Calculated properties

compound; space group; case; method; remark; result
amorphous indium gallium zinc oxide with an atomic ratio of In:Ga:Zn = 2:1:3; -; "O atom (of a hydroxyl; neighbours Zn at 1.94 Å (which has 4 O), Zn at 2.08 Å (4 O), Zn at 2.26 Å (5 O); H at 0.996 Å; 1.0 Å from the defect) at interstitial H (charge -1; as a hydroxyl; nearest metals Zn at 2.3 Å, Zn at 2.3 Å, Zn at 2.5 Å, Zn at 2.6 Å and Zn at 2.8 Å)"; r2SCAN ΔSCF; "a learned potential made the glass; metals trap two of the electrons, and in HSE06 such forms are almost never as stable as charge +1; includes a lasting rearrangement of the glass; without the cell's charged background, about 0.2 eV higher per unit of positive charge"; O 1s core-level shift (CLS) from the mean O binding energy in the pristine film 0.76 eV
m-hafnia; -; V_O-N_O, first O site 3-coordinate by Hf, mean 2.08 Å, second O site 3-coordinate by Hf, mean 2.08 Å, spin-only moments 1 μB (charge +2) and 0 μB (charge +1), charge +1 in a higher-lying local minimum; DFT-r2SCAN; "one charge is never the lowest (negative U); such values missed their lab check"; "Franck–Condon relaxation energy in charge state +2 after a vertical transition from charge state +1 1.05 eV; Huang–Rhys factor for lattice relaxation after the charge-state change +1 → +2, evaluated in charge state +2 32; effective mode energy in charge state +2, one-dimensional +2/+1 configuration coordinate 27 meV; Franck–Condon relaxation energy in charge state +1 after a vertical transition from charge state +2 1.13 eV; Huang–Rhys factor for lattice relaxation after the charge-state change +2 → +1, evaluated in charge state +1 32; effective mode energy in charge state +1, one-dimensional +2/+1 configuration coordinate 30 meV"
bixbyite yttria; -; Cu_Y defect, Y sublattice position coordinated by 6 O atoms, mean separation 2.28 Å, total spin magnetization 1 μB (charge state +1), 2 μB (charge state 0), metastable state of the 0 defect; HISS; -; "configuration-coordinate difference ΔQ between the q = +1 and q = 0 equilibrium geometries 2.34 amu^½ Å; maximum ionic displacement between the +1 and 0 charge states 0.28 Å"
BP (F-43m) with S on 1.56% of the P sites (6.7×10²⁰ cm⁻³); -; periodic array of neutral dopants, at the undoped r2SCAN lattice, no spin-orbit coupling; TASK on r2SCAN geometries; the same calculation in HSE06 missed its lab check; "calculated bandgap shift of the undoped host with the same number of added electrons and a uniform compensating background -0.010 eV; electron optical effective mass (undoped host, same electron concentration, jellium background) 0.352 m_e; unscreened plasma frequency of the undoped host with the same number of electrons in a jellium background 1.62 eV"
reduced-density amorphous InGaZnO₄ (ρ = 5.53 g cm⁻³); -; "Ga atom (bonded to 4 O; 3.22 Å from the defect) at an O vacancy with one H 2.7 Å away (charge -1; as H on metal; the missing O was bonded to 2 In and 1 Zn; the metals nearest to the vacant site are Zn at 1.7 Å, In at 1.7 Å, In at 2.3 Å, Zn at 3.2 Å and In at 3.3 Å)"; DFT-r2SCAN; "such values missed their lab check; a learned potential made the glass; metals trap two of the electrons, and in HSE06 such forms are almost never as stable as charge +1; the sign means little, as η is near 1"; "gallium-71 quadrupolar coupling C_Q 16.0 MHz; quadrupole asymmetry parameter η 0.92"
Ge(111) with a monolayer of H (one on each outermost Ge atom); -; "etch step (*Ge)Ge(OH)3 + H2O(g) → *GeH + Ge(OH)4(g) (H2O breaking the last Ge-Ge back bond; once the site has reacted with 2 H2O), A_cell = 1.25 nm²"; HSE06-D3(BJ)//r2SCAN+rVV10; "r2SCAN+rVV10 missed its lab check on barriers; may include the relief of strain in an etched pit"; E(TS) − E(adsorbed products) 1.54 eV
amorphous indium gallium zinc oxide with an atomic ratio of In:Ga:Zn = 5:1:3; -; "In atom (bonded to 5 O; to 6 O without the defect; 2.05 Å from the defect) at an O vacancy (charge 0; the missing O was bonded to 2 In and 2 Zn; nearest metals Zn at 1.5 Å, In at 1.9 Å, In at 2.0 Å, Zn at 2.9 Å and Zn at 3.5 Å)"; DFT-r2SCAN; "not checked against measurements; a learned potential made the glass; the structure isn't a minimum in HSE06; with the core hole its sign may differ"; "In 1s BE shift (initial state only) vs. mean In BE of the defect-free film 0.23 eV; In 1s BE shift (initial state only, same atom, defective minus pristine) 0.44 eV"
α-cristobalite SiO2(101) with 4.9 single silanols per nm²; -; "reaction O-GaEt2* + O3 → O-GaEt(CH2CH2-OOOH)* (oxidant's insertion; following O-H* + GaEt3 → O-GaEt2* + C2H6; the grafted Ga is bonded to one O and one OH of the surface), 1.63 nm² cell"; ωB97M-V//r2SCAN+rVV10; not checked against measurements; "reaction energy from separated reactants to product -2.46 eV; reaction energy ΔE, separated reactants → product, at the most favorable site found -2.70 eV"
hexagonal lanthana; P3̄m1, trigonal; Cu_La defect, charge -1, spin 1/2, about Cs symmetry, nucleus: O with 1 Cu at 1.93 Å and 3 La at 2.37 to 2.49 Å, 1.93 Å from the atom with the most spin, mean of 2 alike; r2SCAN on HSE06 geometries; -; "¹⁷O quadrupole coupling constant -3.47 MHz; spin-up minus spin-down electron count in the atom's Voronoi cell 0.081 electrons"
bare AlN(101̄0) surface; -; "surface Al atom (bonded to 3 N, and to C of the adsorbate; 0.1 Å above the adsorbate-free surface's top heavy atom) beside reacted AlMe2(OiPr) (split into C4H10AlO (on Al and N) and CH3 (on Al)), at a coverage of 0.59/nm²"; r2SCAN+rVV10; other products may be lower; "smallest bond length d(Al–N) 1.90 Å; maximum bond distance r_max(Al–N) 1.92 Å; d(Al–C_ads) 1.98 Å"
amorphous-phase HfOF₂; -; reaction Hf(acac)2* + F* + Hacac(g) → Hf(acac)3* + HF(g) at a top Hf atom (originally bonded to 6 F), 1.39 nm² slab cell; r2SCAN+rVV10; "not checked against measurements; a state may be metastable; crowded by its periodic images; one site of one small amorphous model"; ligand-uptake reaction energy -0.20 eV
Ga-Zn-O in the amorphous phase (Ga:Zn at. ratio 5:1); -; "Ga atom (neighbours O at 1.80, 1.86 and 1.91 Å; H at 1.66 Å; nearest metal Ga at 2.95 Å; 1.6 Å from the defect) at an O vacancy holding one H (charge +1; as H on metal; the missing O was bonded to 3 Ga; nearest metals Ga at 1.6 Å, Ga at 1.9 Å, Ga at 3.0 Å, Ga at 3.2 Å and Ga at 3.6 Å)"; LAK on r2SCAN geometries; "such values missed their lab check; a learned potential made the glass; includes a lasting rearrangement of the glass"; "gallium-71 quadrupolar coupling C_Q -26.6 MHz; quadrupole asymmetry parameter η 0.51"
hydroxylated rutile SnO2(110), with 4.7 terminal OH and 4.7 bridging OH per nm²; -; "reaction O-H* + Sn(dmamp)2 → O-Sn(dmamp)* + Hdmamp (first ligand exchange; dmamp = 1-dimethylamino-2-methyl-2-propoxo), 1.29 nm² cell"; HSE06-D3(BJ)//r2SCAN+rVV10; "not checked against measurements; its electronic state is in doubt; sensitive to the slab's thickness"; "E_ads before reaction (negative = bound) -1.00 eV; reaction energy to the adsorbed product state, referenced to the separated reactants, before desorption -0.49 eV; energy needed to release the adsorbed product into the gas phase -0.45 eV"
rhombohedral LAO; -; Au_La defect; DD-RSH-CAM; -; "nearest-neighbor Au-O distance (charge state -2) 2.56 Å; Δr(Au) from the lattice site, q = -2 0.02 Å; nearest-neighbor Au-O distance (charge state -3) 2.74 Å; Δr(Au) from the lattice site, q = -3 0.01 Å; nearest-neighbor Au-O distance (charge state -4) 2.82 Å; Δr(Au) from the lattice site, q = -4 0.02 Å"
Ge–N bond breaking by acid (H₃O⁺) hydrolysis at an oxidized germanium nitride surface in water (cluster model: GeF₃-NHGe(OH)₃); -; associative attack at 1 molar etchant, with 3 more water molecules included explicitly; LC-ωPBE-D3(BJ)/SMD//B3LYP-D4; "this method missed its lab check; in ωB97M-V/SMD it lies below a neighboring minimum, so is no barrier from that side; probably too high, as the hydronium must stay beside the bond"; "Gibbs energy of activation Δ‡G for TS1 measured from the isolated reactants (formation of the Ge-O bond, 25 °C) 34.5 kJ/mol; ΔG(separated reactants → H-transfer TS3) at 25 °C 2.7 kJ/mol"
fully NH-covered TiN(111), with NH on the N sites that continue the bulk lattice; -; O atom (bonded to H, and to Ti of the surface) of intact adsorbed OH, at a coverage of 1.08/nm²; r2SCAN on r2SCAN+rVV10 geometries; "an idealized termination; a bond of the surface opens"; "ground-state partial charge on O from Bader analysis -1.24 e; Bader charge on O in the core-hole state, including the charge of the hole -0.84 e; adsorbate Bader electron gain in the core-hole state (overstates charge transfer) 0.68"
amorphous indium gallium zinc oxide with an atomic ratio of In:Ga:Zn = 1:1:4; -; "O atom (of a hydroxyl; neighbours Zn at 2.03 Å (which has 4 O), Zn at 2.04 Å (4 O), Zn at 2.14 Å (4 O); H at 0.985 Å; 0.98 Å from the defect) at interstitial H (charge -1; as a hydroxyl; nearest metals Zn at 2.5 Å, Zn at 2.5 Å, Zn at 2.5 Å, Zn at 2.8 Å and Ga at 3.2 Å)"; HSE06 on r2SCAN geometries; "such values missed their lab check; a learned potential made the glass; it may ionize in a larger cell; metals trap two of the electrons, and in HSE06 such forms are almost never as stable as charge +1"; "¹⁷O quadrupolar coupling constant C_Q -5.01 MHz; quadrupole asymmetry parameter η 0.25"
a shorted capacitor of wurtzite GaN (0001) between VO2-ended SrVO3(001) electrodes; -; 8 cation planes thick, cubic perovskite SrVO3 strained to fit the film, abrupt single-domain model; PBEsol on r2SCAN+rVV10 geometries; "the same calculation in r2SCAN+rVV10 missed its lab check; an electrode reconstructed; sensitive to spin; a band edge is near the Fermi level in r2SCAN+rVV10, so carriers may spill into the film; includes any change in the interface's bonding"; n-type SBH difference between polarization states (away from minus toward the electrode) 1.46 eV
4H-silicon carbide; P6₃mc, hexagonal; Pd_Si defect, 4H polytype, charge -2, spin 1, on the hexagonal site of Si, about C3v symmetry, nucleus: Si with 4 C at 1.81 to 1.91 Å, 3.1 Å from the atom with the most spin, mean of 3 alike; r2SCAN on HSE06 geometries; "the ground state is unsure; the isotropic part lacks core polarization"; "²⁹Si isotropic hyperfine coupling constant 6.38 MHz; silicon-29 dipolar hyperfine coupling constant (A∥ − A_iso)/2 -0.41 MHz"
amorphous phase of Al₂O₃; -; one triplet O2 molecule, at one cell's bottleneck, in a ring of 5 Al and 5 O atoms, centred 1.92 Å from the nearest atom of the undisturbed glass, closest contact O to Al 2.14 Å, at the transition state; r2SCAN+rVV10; "a learned potential made the glass; the search can miss sites where the gas takes an electron or reacts; for the intact gas, which may also react with the glass; the gas is partly an ion, which semilocal DFT favours; some of the gas's spin passes to the glass; a lower path may be missing"; "maximum guest harmonic frequency in the frozen-host approximation 1260 cm^-1; guest harm. vib. freq. (2nd highest, glass fixed) 420 cm^-1; 3rd largest harmonic wavenumber of the guest species with the host immobilized 380 cm^-1; 4th largest harmonic wavenumber of the guest species with the host immobilized 300 cm^-1; 5th largest harmonic wavenumber of the guest species with the host immobilized 250 cm^-1"
single F atom inserted into amorphous Ta₅₀N₃₂O₁₈; -; in one cell, at the highest saddle of the easiest endless path, with nearby atoms O 2.14, Ta 2.20, O 2.33, O 2.34, Ta 2.35, Ta 2.41 Å away; DFT-r2SCAN; "a learned potential made the glass; no mode is imaginary here, as the unstable one also moves the host"; "F vib. freq. (lowest of 3, fixed host) 80 cm^-1; F local vibrational mode (LVM) frequency (middle of three, fixed host) 242 cm^-1; ω_max of the three F vibrational modes in the frozen-host approximation 524 cm^-1"
zircon-type hafnium silicate; -; Si_Hf-Si_Hf, charge +3, spin 3/2, about C1 symmetry, nucleus: Si with 4 O at 1.60 to 1.67 Å, part of the defect, 4.03 Å from the atom with the most spin; r2SCAN on HSE06 geometries; the isotropic part lacks core polarization; "²⁹Si isotropic hyperfine coupling constant 0.15 MHz; silicon-29 dipolar hyperfine coupling constant (A∥ − A_iso)/2 -0.16 MHz"
P on Ir's site in amorphous Ir45Ta55; -; mean over sites; DFT-r2SCAN; "not checked against measurements; a learned potential made the glass; only 2 sites gave a value"; substitutional formation energy referenced to bulk P and bulk Ir 0.36 eV
initially bare ZrN(100), after replacing 2.4 N per nm² by O; -; reaction N(surface) + 1/2 O2(g) → O(surface) + 1/2 N2(g), 0.84 nm² cell; RPBE//r2SCAN+rVV10; not checked against measurements; cumulative average reaction energy up to this coverage, starting from zero -1.82 eV
m-zirconium dioxide; -; C_O-Al_Zr, charge 0, spin 1/2, on the O site with 3 Zr at a mean 2.09 Å, about C1 symmetry, nucleus: O with 4 Zr at 2.12 to 2.37 Å, 2.84 Å from the atom with the most spin; DFT-HSE06; this charge is never the stable one; "¹⁷O A_iso -9.48 MHz; axial component of the ¹⁷O hyperfine tensor, (A∥ − A_iso)/2 -2.53 MHz; ¹⁷O quadrupole coupling constant -1.06 MHz; η 0.33; spin-up minus spin-down electron count in the atom's Voronoi cell 0.019 electrons; s contribution to the site's PAW-sphere spin magnetisation 0.001 electrons"
fluorine at the (213̄1) twin interface in hexagonal close-packed ruthenium; -; substitutional (Ru replaced), solute loading 1.07 atoms per nm²; DFT-r2SCAN; -; "d_min(F-Ru) 2.09 Å; Bader charge on the fluorine solute -0.71 e; GB expansion along the plane normal, referenced to the clean GB -0.05 Å"
clean GaAs(001) with the β2(2×4) reconstruction; -; reaction Sb2(g) → Sb2* (adsorption of a growth species), in-plane supercell area 2.55 nm²; HSE06-D3(BJ)//r2SCAN+rVV10; not checked against measurements; adsorption energy E_ads (negative if bound) -2.42 eV
monoclinic gallium(III) oxide; -; Hg_Ga defect, charge 0, spin 1/2, on the Ga site with 6 O at a mean 2.00 Å, about C1 symmetry, nucleus: O with 2 Ga at 1.82 Å and 1 Hg at 2.10 Å, 2.1 Å from the atom with the most spin; DFT-HSE06; -; PAW-sphere p spin population of the atom 0.115 electrons
HNMe2 adsorbed on Si(111), with one OH on each top Si atom; -; coverage 0.87 × 10¹⁴ cm⁻², molecular state; RPBE-D3//r2SCAN+rVV10; "not checked against measurements; an idealized termination"; adsorption energy (negative if bound) -0.84 eV
C; Fd-3m; Co on C's site, charge -1, spin 1, about C3v symmetry, nucleus: C with 4 C at 1.52 to 1.55 Å, 3.91 Å from the atom with the most spin, mean of 6 alike; DD-PBE0 on HSE06 geometries; -; "isotropic HFCC for ¹³C 12.1 MHz; ¹³C anisotropic hyperfine parameter b (A∥ = a + 2b) 1.25 MHz; spin-up minus spin-down electron count in the atom's Voronoi cell 0.019 electrons"
gaseous FeH2; -; name: iron dihydride; binary-encounter-Bethe (BEB) theory on G0W0 levels//ωB97X-D3(BJ); not checked against measurements; "peak electron-impact total ionization cross section (TICS) 4.87 Å²; energy of the electron-impact ionisation cross-section maximum 72 eV"
O vacancy near the interface of Hf₀.₅Zr₀.₅O₂/SiO₂ on the (001) surface of Si; -; Si(001)/a-SiO₂, lower interface (#4), 2.2 Å into the SiO₂, bonded to 2 Si; HISS; "one site in one model; one charge is only metastable; the same calculation in HSE06 missed its lab check"; +1/0 trap level above the silicon valence band edge -0.13 eV